Calculated properties

Task: estimate the r²SCAN result for KRbLi2I4 in Amm2 (remark: doubtful: the cell and its end members may not have kept one structure).
Answer: excess enthalpy over a mechanical mixture of Cmcm RbLiI2 and Cmcm KLiI2 1.165 meV atom⁻¹